DFT results

At the HSE06 level, rhombohedral Al6C3N2 (#166) shows a calculated least direct gap of 1.31 eV, a density of 3.05 g/cm³ and an energy above competing phases of 102 meV/atom. As measured, it has a density of 3.04 g/cm³.
At the r²SCAN level, tetragonal HfNi15Ti4 (#83) shows a bulk modulus of 210 GPa.
At the r²SCAN level, orthorhombic CsHf2LuO6 (#25) shows a density of 6.32 g/cm³, an energy above competing phases of 101 meV/atom and a cohesive energy of 6.87 eV/atom.
At the r²SCAN level, Zr4Mn3Fe3Co2 (P-6m2) shows a bulk modulus of 117 GPa.
According to r²SCAN, orthorhombic CHf2N4 (#71) has a net moment of 0.00 μB per atom.
According to r²SCAN, tetragonal Pt4TaZn3 (#123) has a shear modulus of 83 GPa and a Young's modulus of 220 GPa.
According to r2SCAN+rVV10, triclinic Mo2O35V2W8 (#1) has a volume of 13.1 Å³ per atom.
At the r²SCAN level, monoclinic InPaPt2 (#11) shows a density of 14.78 g/cm³, an energy above competing phases of 17 meV/atom, a cohesive energy of 5.96 eV/atom and a states at Fermi level of 0.95 per eV per atom.